Compound  Symmetry  Case  Theory  Remark  Result
Hf2Zr2C3O  R-3m  -  AM05  -  D(E) averaged from about 0.2 eV below to about 0.2 eV above EF 0.309 states/eV per atom
orthorhombic Co2PtMn  Pmmm  -  PBEsol+SOC  not the ground state  D(E) averaged from about 0.2 eV below to about 0.2 eV above EF 1.610 states/eV per atom; maximum local spin moment 1.467 μB; magnitude of the largest atomic orbital magnetic moment 0.041 μB
Pt3S3Se2Te  P3m1  -  rev-vdW-DF2  -  D(E) averaged from about 0.2 eV below to about 0.2 eV above EF 0.583 states/eV per atom
tetragonal gallium bismuthide (GaBi)  I4/m  at 4 GPa  v2-sregTM  -  D(E) averaged from about 0.2 eV below to about 0.2 eV above EF 0.461 states/eV per atom
monoclinic Mn2Hf3Si4  C2/m  -  DFT-PBEsol  -  D(E) averaged from about 0.2 eV below to about 0.2 eV above EF 0.542 states/eV per atom
Pt2CoNiAl6  Pm  +1.5% biaxial strain in the (001) plane  WC  -  D(E) averaged from about 0.2 eV below to about 0.2 eV above EF 0.317 states/eV per atom
YHfPt2  P4/mmm  -  DFT-r2SCAN  -  D(E) averaged from about 0.2 eV below to about 0.2 eV above EF 0.661 states/eV per atom; average Fermi velocity 4.948 10⁵ m/s; Hill shear modulus 39.10 GPa; isotropic Young's modulus in the Voigt–Reuss–Hill (VRH) scheme 107.6 GPa; single-crystal elastic constant C11 200.2 GPa; single-crystal elastic constant C12 114.7 GPa
Ti2C  P-3m1  -  DFT-HSE06  -  D(E) averaged from about 0.2 eV below to about 0.2 eV above EF 0.443 states/eV per atom; average Fermi velocity 4.068 10⁵ m/s
rhombohedral AlBi2Se4  R-3m  -  r²SCAN+rVV10  -  D(E) averaged from about 0.2 eV below to about 0.2 eV above EF 0.310 states/eV per atom
hexagonal Hf4GaC2Te  P-6m2  -  DFT-HSE06  -  D(E) averaged from about 0.2 eV below to about 0.2 eV above EF 0.168 states/eV per atom
Ce3Ni2B2N3  I4/mmm  +0.5% biaxial strain in the (001) plane  DFT-PBEsol  -  D(E) averaged from about 0.2 eV below to about 0.2 eV above EF 1.101 states/eV per atom; elastic strain energy 0.779 meV per atom; mean in-plane stress (negative in compression) 1.721 GPa
orthorhombic ZrAu3  Pmmn  -  AM05  -  D(E) averaged from about 0.2 eV below to about 0.2 eV above EF 0.503 states/eV per atom